Calculated properties

Calculations on ordered Sc0.5In0.5N (R3m) with rev-vdW-DF2 yield a mean electron effective mass of 0.21 electron masses.

Calculations on Si2P2O (Cmc21) with GGA-PBE yield a mean electron effective mass of 0.47 electron masses.

With GGA-PBE, we obtain for Zn2SnGeO6 (R3) a mean electron effective mass of 0.19 electron masses.

With LDA, we obtain for ordered W0.5Mo0.5Te2 (Cm) (remark: doubtful) a mean electron effective mass of 0.53 electron masses.

Calculations on an atomically thin sheet of ordered In0.5Ga0.5Se (P63mc) (3 layers) with PBE+D3(BJ) yield a mean electron effective mass of 0.14 electron masses.

With LDA, we obtain for Sb2ScFeO6 (R3m) (remark: not the ground state; doubtful) a mean electron effective mass of 2.56 electron masses.

With LDA (VWN), we obtain for an atomically thin sheet of Tl2O (R-3m) (2 layers) a mean electron effective mass of 0.12 electron masses.

Calculations on CsKPbO3 (P21/m) with PBE+D3 yield a mean electron effective mass of 0.45 electron masses.

With mBJ, we obtain for ordered Sn0.5Si0.5O2 (P21) a mean electron effective mass of 0.85 electron masses.

Calculations on ordered Sn0.25Ge0.125Si0.625 (Pm) with r²SCAN (remark: doubtful) yield a mean electron effective mass of 0.34 electron masses.

With r²SCAN, we obtain for Sr3CaZn2N4 (Amm2) a mean electron effective mass of 0.38 electron masses.

Calculations on an atomically thin sheet of 3R-WS2 (1 layer) with SCAN yield a mean electron effective mass of 0.28 electron masses.

With r²SCAN, we obtain for YSc5N6 (C2/m) (remark: doubtful) a mean electron effective mass of 0.23 electron masses.

With rev-vdW-DF2, we obtain for ordered Cd0.25Mg0.75Te (Pm) a mean electron effective mass of 0.15 electron masses.

Calculations on ZrSn3Si4S2O14 (Pm) with LDA yield a mean electron effective mass of 0.37 electron masses.

With PBE+D3(BJ), we obtain for an atomically thin sheet of InGa2Se2S (Cm) (2 layers) a mean electron effective mass of 0.17 electron masses.

With GGA-PBE, we obtain for MgCdCo4O8 (F-43m) a mean electron effective mass of 0.80 electron masses.

Calculations on In2AlGaO6 (R3) with GGA-PBEsol yield a mean electron effective mass of 0.22 electron masses.

With PBE+D3(BJ), we obtain for a sheet of BiSbTe3 (C2/m) (2 layers) a mean electron effective mass of 0.09 electron masses.

Calculations on ordered PbS0.8Se0.2 (C2/m) with revTPSS (remark: doubtful) yield a mean electron effective mass of 0.14 electron masses.

Calculations on Hf2ZrS3Se3 (Cm) with PBE+D3(BJ) (remark: doubtful) yield a mean electron effective mass of 0.51 electron masses.

With GGA-PBEsol, we obtain for CsRb3Li2In2Cl12 (R3m) a mean electron effective mass of 0.68 electron masses.

With rev-vdW-DF2, we obtain for ordered GeSe0.75S0.25 (R3m) a mean electron effective mass of 0.25 electron masses.

With GGA-PBEsol, we obtain for Tl3VSe3S (R3m) (remark: doubtful) a mean electron effective mass of 1.35 electron masses.

Calculations on Li4ZrPbO6 (C2) with r²SCAN yield a mean electron effective mass of 0.72 electron masses.

With rev-vdW-DF2, we obtain for MoSSe (Cm) a mean electron effective mass of 0.63 electron masses.

Calculations on an atomically thin sheet of Mo2S2SeTe (Pm) (2 layers) with PBE+D3(BJ) (remark: doubtful) yield a mean electron effective mass of 0.65 electron masses.

With GGA-PBEsol, we obtain for In2Ga2BAlAs6 (Cm) (remark: doubtful: the gap is so narrow that the bands may be inverted) a mean electron effective mass of 0.04 electron masses.

With GGA-PBE, we obtain for BaSr3S4 (Pm-3m) a mean electron effective mass of 0.43 electron masses.

Calculations on Al4Sb3As (P-43m) with r²SCAN yield a mean electron effective mass of 0.18 electron masses.

With r2SCAN+rVV10, we obtain for an atomically thin sheet of GeSb2Se2Te2 (R3m) (1 layer) a mean electron effective mass of 0.12 electron masses.

With GGA-PBE, we obtain for ScIn3Ga4N8 (P1) a mean electron effective mass of 0.14 electron masses.